Simulation summary

the product complex of the gas-phase protolysis Nb((CH3)3CN)(N(CH3)2)3 + H2O2 → Nb((CH3)3CN)(N(CH3)2)2(OOH) + HN(CH3)2, singlet / ωB97X-D3(BJ) / H-N bond distance (bond that forms during the reaction): 1.02 angstrom / Mayer bond order of the H–N bond formed in the reaction: 0.95